Simulation summary

tetragonal PdNa2H4 [I4/mmm] by RPA@r²SCAN → E_f -0.28 eV per atom
trigonal Cu2NaKTe2 [P-3m1] by r²SCAN → mean κ_lat (T = 300 K) 2.360 W m⁻¹ K⁻¹, 300 K lattice thermal conductivity (LTC) transverse to the c axis 3.174 W m⁻¹ K⁻¹, lattice thermal conductivity κL along c at 300 K 0.733 W m⁻¹ K⁻¹, average lattice thermal conductivity of the isotopically pure crystal at 300 K 2.386 W m⁻¹ K⁻¹
Zn4S3Se [P-4m2], at 16 GPa by DD-r²SCANH → computed energy gap 4.06 eV
trigonal Al2CaC2 [P-3m1] by LDA → computed min. direct gap 1.866 eV
PbPtS2Se2 [Imm2] by rev-vdW-DF2 → mean atomic volume 25.9 Å³/atom
monoclinic PbSnAu2Cu2O4 [C2] by HISS+SOC → mean atomic volume 16.1 Å³/atom
pseudocubic Si3P4 [P-43m] by AK13 (remark: doubtful) → harmonic mean of the directional hole effective masses 0.431 m0
rhombohedral AlGa2InO6 [R-3], external pressure of 2.5 GPa by HSEsol → computed energy gap 4.41 eV